DFT results

| compound | symmetry | system | functional | remark | result |
|---|---|---|---|---|---|
| orthorhombic CuFe2Sc5 | Fmmm | neutral V_Fe, 32 atoms per supercell | vdW-DF-C09 | - | N(E) within ~0.4 eV of E_F 1.110 states/eV per atom |
| monoclinic Hf2Se3(010) | C2/c | 16.7 Å thick | PBEsol | - | N(E) within ~0.2 eV of E_F 0.490 states/eV per atom |
| Y2Ga3Al3 | Pmmm | neutral Y vacancy, 32-atom cell, from the pure elements | r2SCAN | - | formation energy 2.77 eV |
| orthorhombic BaSiO3 (barium metasilicate) | P212121 | silicon-site vanadium, site fraction 1/8 | r2SCAN | - | substitution energy E_sub 1.58 eV |
| orthorhombic Ga2Ta4N(100) | Pbam | 3.6 Å thick | HSE06 | - | computed band-gap energy 0.00 eV |
| tetragonal V2LaSi2C | P4/mmm | - | HSE06 | - | N(E) within ~0.4 eV of E_F 0.388 states/eV per atom |
| cubic In2RhIr(110) | Fm-3m | 11.3 Å thick | HSE06 | - | N(E) within ~0.2 eV of E_F 0.344 states/eV per atom |
| RhNi2Zn3 | P4/mmm | (101) surface, 8.3 Å film | r2SCAN | - | vacuum work function 4.37 eV |
| WPt5 | R32 | - | SG4 | doubtful: it includes the strain energy of another functional's geometry | heat of formation -0.18 eV atom⁻¹ |
| hexagonal CoZr5Sb3 | P63/mcm | Ti_Zr (17-fold site), site fraction 1/20 | LDA | - | N(E) within ~0.4 eV of E_F 0.737 states/eV per atom |
| MgO (magnesium monoxide) | - | Pt_Mg, site fraction 1/27 | BEEF-vdW | - | M_tot per cell 1.999 Bohr magnetons; largest single-site spin moment (m_max) 1.277 Bohr magnetons |
| Hf4Zr3Ti | Pmn21 | - | PBEsol | without LO-TO splitting | maximum zone-center phonon frequency (no LO-TO splitting) 211 cm^-1 |
| tetragonal NbTa4(001) | I4/m | 8.2 Å thick | HISS | - | computed band-gap energy 0.00 eV |
| Sc2ZrPd | P4/mmm | - | SevenNet-0 (machine-learned potential) | doubtful: it relaxed to a cell whose proportions differ from the given one's by over 8% | atomic volume 21.2 A^3/atom |
| trigonal Al2GaAs3(11-20) | P3m1 | 6.0 Å thick | HSE06@PBE | - | VBM depth below vacuum 5.68 eV |
| CdGeN2 (cadmium germanium nitride) | - | film with its surfaces parallel to the (010) planes, ~14 Å thick, indexed on the ordered crystal's axes, outermost Cd replaced by Zn | HSE06 | - | VBM depth below vacuum 6.84 eV |